Calculated properties

- amorphous indium-gallium oxide (1:2 In:Ga), O vacancy holding one H (charge 0; as H on metal; the missing O was bonded to 1 In and 2 Ga; nearest metals Ga at 1.8 Å, In at 2.2 Å, Ga at 2.3 Å, Ga at 3.3 Å and Ga at 3.7 Å): HSE06 on r2SCAN geometries (remark: not checked against measurements; a learned potential made the glass; this form is never the stable one in HSE06) rms EPR linewidth ΔB_rms (whole pattern, In, Ga and H hyperfine structure) 104.6 mT, standard deviation of the full EPR spectrum due to In, Ga and H hyperfine splittings excluding the largest-contributing nucleus 22.3 mT, PR_spin (fraction of cell, ≈180 atoms) 0.026
- amorphous gallium-zinc oxide (1:5 Ga:Zn), O vacancy holding one H (charge 0; as H on metal; the missing O was bonded to 1 Ga and 2 Zn; nearest metals Ga at 1.6 Å, Zn at 1.9 Å, Zn at 1.9 Å, Zn at 2.9 Å and Ga at 3.2 Å): HSE06 on r2SCAN geometries (remark: not checked against measurements; a learned potential made the glass; it may ionize in a larger cell; this form is never the stable one in HSE06) rms EPR linewidth ΔB_rms (whole pattern, In, Ga and H hyperfine structure) 73.4 mT, standard deviation of the full EPR spectrum due to In, Ga and H hyperfine splittings excluding the largest-contributing nucleus 3.7 mT, PR_spin (fraction of cell, ≈150 atoms) 0.049
- amorphous In-Ga oxide (In:Ga = 3:1), O vacancy (charge +1; the missing O was bonded to 2 In and 1 Ga; nearest metals Ga at 1.7 Å, In at 2.3 Å, In at 2.4 Å, In at 3.1 Å and Ga at 3.5 Å): LAK on r2SCAN geometries (remark: not checked against measurements; a learned potential made the glass; this form is never the stable one in HSE06) rms EPR linewidth ΔB_rms (whole pattern, In, Ga and H hyperfine structure) 73.0 mT, standard deviation of the full EPR spectrum due to In, Ga and H hyperfine splittings excluding the largest-contributing nucleus 10.3 mT, PR_spin (fraction of cell, ≈180 atoms) 0.038
- non-crystalline In–Ga–Zn oxide with [In]:[Ga]:[Zn] = 1:4:1, O vacancy holding one H (charge 0; as H on metal; the missing O was bonded to 3 Ga and 1 Zn; nearest metals Ga at 1.7 Å, Ga at 1.9 Å, Ga at 2.5 Å, Zn at 2.7 Å and Ga at 3.6 Å): r2SCAN (remark: not checked against measurements; a learned potential made the glass; it may ionize in a larger cell; this form is never the stable one in HSE06) rms EPR linewidth ΔB_rms (whole pattern, In, Ga and H hyperfine structure) 642.4 mT, standard deviation of the full EPR spectrum due to In, Ga and H hyperfine splittings excluding the largest-contributing nucleus 28.5 mT, PR_spin (fraction of cell, ≈170 atoms) 0.034